Compound & Space group & Functional & Formation energy [eV per atom] \\
\hline
tetragonal WRhNi₂ & P4/mmm & PET-OMat-S (machine-learned potential) & -0.04 \\